{"formula": "functionalized diamond (111) (θ_F = θ_NH2 = θ_OLi = 1/3, strain +3%)", "xc": "HSE06", "electron affinity (E_vac − EC) [eV]": -2.41}
{"formula": "(2/3 ML H + 1/3 ML Br)/Si(111) under an applied strain of +2%", "xc": "r²SCAN", "electron affinity (E_vac − EC) [eV]": 4.59}
{"formula": "+0.8%-strained cubic SiC(111) with its carbon face fully functionalized by equal numbers of CCH groups, CN groups and H atoms", "xc": "HSE06", "electron affinity (E_vac − EC) [eV]": 5.46}
{"formula": "equimolar mixed monolayer of CH3, H and SH on +1%-strained Si(111)", "xc": "HSE06", "electron affinity (E_vac − EC) [eV]": 3.86}
{"formula": "⅔ CN + ⅓ CH3 on the C face of 3C-SiC(111) at +0.8% strain", "xc": "r²SCAN", "electron affinity (E_vac − EC) [eV]": 8.08}